DFT results

Within HSE06 on r²SCAN+rVV10 geometries, non-polar orthorhombic (Pbcn) HfO2 with Y on 6.25% of the cation sites and Nb on 6.25% of the cation sites (clamped to the polar phase's (001) plane at -2% biaxial strain, in its own lowest orientation, one quasi-random Hf28Y2Nb2O64 cell) (remark: not checked against measurements) is found to have a theoretical bandgap energy (counting any defect levels) of 5.2 eV.
Within HSE06 on r²SCAN+rVV10 geometries, polar orthorhombic (Pca21) Hf0.75Zr0.25O2 with Ge on 3.12% of the cation sites (stress-free, one quasi-random Hf23Zr8GeO64 cell, uniform polarization reversal with the polar and spacer layers swapping roles) (remark: another path to the same state is lower) is found to have a theoretical bandgap energy (at the transition state) of 6.0 eV.
Si/Ce co-substituted ZrO2 (monoclinic, P21/c) with cation fractions of 3.12% and 3.12%, respectively (stress-free, one quasi-random Zr30SiCeO64 cell) was studied in HSE06 on r²SCAN+rVV10 geometries (remark: not checked against measurements), where its theoretical bandgap energy (counting any defect levels) equals 4.1 eV.
Within PBEsol, Sr-deficient SrZrO3 perovskite (1 Sr vacancy and 2 H on interstitial sites per 8 f.u.) (lowest arrangement found, stress-free, space group Pm) (remark: not checked against measurements) is found to have a theoretical bandgap energy of 3.5 eV.